r²SCAN+rVV10 run on free-standing (001) slab of polar orthorhombic (Pca21) HfO2 with 6 cation layers, polar axis [001], substitutions of 2 Cl for one O, 1 per side per 26 Å², surfaces named by the polarization before relaxation (remark: not checked against measurements) finished: E_rel of the parent crystal (reference: bulk monoclinic P21/c) = 44.8 meV per cation
LDA on r²SCAN+rVV10 geometries run on slab model of the tetragonal Hf0.5Zr0.5O2 (110) surface (P42/nmc, free-standing, 6 cation layers), indexed with a = 3.6 Å, b = 3.6 Å, c = 5.2 Å, Hf and Zr on alternating planes, each surface with 1 × (2 F in place of one O) per 26 Å² (remark: not checked against measurements) finished: E_rel of the parent crystal (reference: bulk monoclinic P21/c) = 84.7 meV per cation